First-principles data

formula, space group, case, functional, result
CsKRb2Mg4P4, I4mm, +1% biaxial strain in the (100) plane, GW (G₀W₀@r²SCAN), theoretical band gap 2.56 eV
rutile NbO2, P42/mnm, at 2.5 GPa, BLYP, mean density of states in a window of roughly ±0.2 eV centred on EF 0.567 states/eV per atom
Ni₂NbZr₂, Immm, -, LDA, mean density of states in a window of roughly ±0.2 eV centred on EF 1.173 states/eV per atom
Zn₂ZrSc, Amm2, -, HSEsol, theoretical band gap 0.00 eV
LaAcAg₂Se₄, P2/m, -, r²SCAN+SOC, E_form -1.44 eV per atom
Ru₄Y₂Ge₂AsP, Amm2, -, HSE06, average volume per atom 16.9 A^3/atom
L21 FeCo₂Si, -, -2.4% uniaxial deformation along [001], LDA, average volume per atom 10.3 A^3/atom
BaCaIr2Ge6, Amm2, at 9 GPa, HSE06, mean density of states in a window of roughly ±0.2 eV centred on EF 0.292 states/eV per atom